P substituting for one Al atom at a depth of 4.3 Å in Al/Rh-terminated RhAl(110); rev-vdW-DF2; P z-coordinate relative to the top atoms of the clean slab (positive towards vacuum): -4.31 Å; P displacement from the ideal lattice site: 0.01 Å; P–Rh NN distance: 2.43 Å; Bader charge on P: -0.03 e; maximum host-atom displacement: 0.11 Å